At the r2SCAN+rVV10 level, Tl2ScInBr6 (space group R-3) shows a field gradient Vzz (Tl) of 4.01 ×10²¹ V/m², a field gradient's asymmetry (Tl) of 0.00, a field gradient Vzz (Sc) of 0.23 ×10²¹ V/m², a field gradient's asymmetry (Sc) of 0.00, a quadrupole coupling size (Sc) of 1.21 MHz and a highest NQR line (Sc) of 0.260 MHz.

According to r2SCAN meta-GGA, La2Mg3Ni2Zn (space group Cm) has a field gradient Vzz (Zn) of 1.93 ×10²¹ V/m², a field gradient's asymmetry (Zn) of 0.74, a quadrupole coupling size (Zn) of 5.70 MHz and a highest NQR line (Zn) of 1.57 MHz.

According to r2SCAN meta-GGA, Ru2NbIn (space group P4/mmm) has a field gradient Vzz (Ru) of -4.43 ×10²¹ V/m², a field gradient's asymmetry (Ru) of 0.00, a quadrupole coupling size (Ru) of 49.3 MHz, a highest NQR line (Ru) of 14.8 MHz, a field gradient Vzz (Nb) of 3.92 ×10²¹ V/m² and a field gradient's asymmetry (Nb) of 0.00.

At the r2SCAN+U level, BaMo2F8 (space group Immm) shows a field gradient Vzz (Ba) of 5.54 ×10²¹ V/m², a field gradient's asymmetry (Ba) of 0.36, a quadrupole coupling size (Ba) of 31.6 MHz, a highest NQR line (Ba) of 16.1 MHz, a field gradient Vzz (Mo) of -4.10 ×10²¹ V/m² and a field gradient's asymmetry (Mo) of 0.07.

At the r2SCAN+rVV10 level, Gd3SiI3 (space group I4_132) shows a field gradient Vzz (I) of 9.75 ×10²¹ V/m², a field gradient's asymmetry (I) of 0.29, a quadrupole coupling size (I) of 162 MHz and a highest NQR line (I) of 47.9 MHz.

At the r2SCAN meta-GGA level, BaZn4 (space group I4/mmm) shows a field gradient Vzz (Ba) of -3.62 ×10²¹ V/m², a field gradient's asymmetry (Ba) of 0.00, a quadrupole coupling size (Ba) of 20.7 MHz and a highest NQR line (Ba) of 10.3 MHz.

At the r2SCAN meta-GGA level, Y2PdGa6 (space group P-3m1) shows a field gradient Vzz (Y) of 3.84 ×10²¹ V/m², a field gradient's asymmetry (Y) of 0.00, a field gradient Vzz (Pd) of 0.58 ×10²¹ V/m², a field gradient's asymmetry (Pd) of 0.00, a quadrupole coupling size (Pd) of 9.29 MHz and a highest NQR line (Pd) of 2.79 MHz.

According to r2SCAN+U, Ba2MnSi2O7 (space group C2/c) has a field gradient Vzz (Ba) of -7.20 ×10²¹ V/m², a field gradient's asymmetry (Ba) of 0.60, a quadrupole coupling size (Ba) of 41.1 MHz, a highest NQR line (Ba) of 21.7 MHz, a field gradient Vzz (Mn) of -4.41 ×10²¹ V/m² and a field gradient's asymmetry (Mn) of 0.37.

According to r2SCAN+rVV10, BN2H7 (space group Pbcn) has a field gradient Vzz (B) of 1.49 ×10²¹ V/m², a field gradient's asymmetry (B) of 0.21, a quadrupole coupling size (B) of 1.46 MHz and a highest NQR line (B) of 0.736 MHz.

At the r2SCAN meta-GGA level, La2CuAu4Al3 (space group P-4m2) shows a field gradient Vzz (La) of -5.04 ×10²¹ V/m², a field gradient's asymmetry (La) of 0.24, a quadrupole coupling size (La) of 25.1 MHz, a highest NQR line (La) of 5.35 MHz, a field gradient Vzz (Cu) of 4.63 ×10²¹ V/m² and a field gradient's asymmetry (Cu) of 0.00.

According to r2SCAN meta-GGA, Ca2AgSbO6 (space group P21/m) has a field gradient Vzz (Ag) of -6.68 ×10²¹ V/m², a field gradient's asymmetry (Ag) of 0.40, a field gradient Vzz (Sb) of -16.3 ×10²¹ V/m², a field gradient's asymmetry (Sb) of 0.27, a quadrupole coupling size (Sb) of 213 MHz and a highest NQR line (Sb) of 63.1 MHz.

At the r2SCAN meta-GGA level, Ba2Ga7Al (space group P-4m2) shows a field gradient Vzz (Ba) of 4.26 ×10²¹ V/m², a field gradient's asymmetry (Ba) of 0.17, a quadrupole coupling size (Ba) of 24.3 MHz, a highest NQR line (Ba) of 12.2 MHz, a field gradient Vzz (Al) of -2.08 ×10²¹ V/m² and a field gradient's asymmetry (Al) of 0.00.

At the r2SCAN meta-GGA level, CrFeCoGe (space group Imm2) shows a field gradient Vzz (Co) of 1.19 ×10²¹ V/m², a field gradient's asymmetry (Co) of 0.26, a quadrupole coupling size (Co) of 12.1 MHz, a highest NQR line (Co) of 2.57 MHz, a field gradient Vzz (Ge) of -1.34 ×10²¹ V/m² and a field gradient's asymmetry (Ge) of 0.87.

At the r2SCAN meta-GGA level, La2ScRh4Si3 (space group P-4m2) shows a field gradient Vzz (La) of 7.13 ×10²¹ V/m², a field gradient's asymmetry (La) of 0.98, a quadrupole coupling size (La) of 35.5 MHz, a highest NQR line (La) of 6.83 MHz, a field gradient Vzz (Sc) of 3.31 ×10²¹ V/m² and a field gradient's asymmetry (Sc) of 0.00.

According to r2SCAN+rVV10, TlLaTeS (space group R-3m) has a field gradient Vzz (Te) of -3.11 ×10²¹ V/m², a field gradient's asymmetry (Te) of 0.00, a field gradient Vzz (S) of -0.39 ×10²¹ V/m², a field gradient's asymmetry (S) of 0.00, a quadrupole coupling size (S) of 0.649 MHz and a highest NQR line (S) of 0.325 MHz.

According to r2SCAN meta-GGA, ZrTi4Rh5 (space group P4/mmm) has a field gradient Vzz (Zr) of -7.12 ×10²¹ V/m², a field gradient's asymmetry (Zr) of 0.00, a quadrupole coupling size (Zr) of 30.3 MHz and a highest NQR line (Zr) of 9.09 MHz.